Calculated properties

| compound | space group | method | remark | result |
|---|---|---|---|---|
| tetragonal ordered HgS0.25Se0.75 | P-4m2, #115 | PBEsol | - | volume 27.9 Å³ per atom |
| trigonal CaMg2N2O8 | P-3, #147 | optPBE-vdW | doubtful | hole effective mass (harmonic mean over directions) 3.647 m_e |